formula  system  method  remark  mean F-Y ICOHP for added F bonded to 3 Y [eV]  ICOBI bond index of the F–Y bonds, averaged over added F with Y coordination number 3
HF/Y$_2$O$_3$(111) (bixbyite phase, coverage 9.3 nm⁻², clean starting surface)  A = 1.94 nm² per surface cell  r2SCAN+rVV10  a rebuilt layer, which a real surface needn't reach; from a provisional projection  -2.52  0.26